First-principles data

r²SCAN run on ordered Mg₂In₂.₅Ga₀.₅ (space group P-1) finished: density = 5.46 g/cm³, energy above competing phases = 40 meV/atom, cohesive energy = 2.26 eV/atom, states at Fermi level = 0.37 per eV per atom
HSE run on alpha-LiNbWO₆ finished: calculated band gap = 3.90 eV
r²SCAN run on ZrFe₃Ge₂ (space group P6₃/mmc), (10-13) face finished: work function = 4.50 eV
r²SCAN run on CuNbO₃F (space group P-1) finished: density = 4.95 g/cm³, energy above competing phases = 27 meV/atom, cohesive energy = 5.58 eV/atom